Computed values

4H-SiC:Ti (P63mc, [Ti] = 3.0×10²¹ cm⁻³, 6.25% of C sites), neutral impurity under periodic boundary conditions, cubic-like (k) site surrounded by 4 Si, site-symmetry group m (C$_{s}$), cell held at the undoped r2SCAN lattice, without spin-orbit coupling
functional: TASK on r²SCAN geometries
remark: not checked against measurements; the structure may be peculiar to so small a cell
mean energy of the Ti d level in the conduction band (above the valence band edge): 4.48 eV
bottom of the Ti d level in the conduction band (above the valence band edge): 3.03 eV
top of the Ti d level in the conduction band (above the valence band edge): 7.90 eV
filling of the Ti d level in the conduction band: 0.0 %
share on Ti of the Ti d level in the conduction band: 42 %

c-Si (Fd-3m) containing 1.5×10²¹ Ti atoms per cm³ on lattice sites (3.12 at.%), neutral dopants in a periodic supercell, undoped r2SCAN lattice parameters, without SOC
functional: DFT (r2SCAN)
remark: not checked against measurements
mean energy of the Ti d level in the conduction band (above the valence band edge): 1.50 eV
bottom of the Ti d level in the conduction band (above the valence band edge): 0.72 eV
top of the Ti d level in the conduction band (above the valence band edge): 2.33 eV
filling of the Ti d level in the conduction band: 0.0 %
share on Ti of the Ti d level in the conduction band: 60 %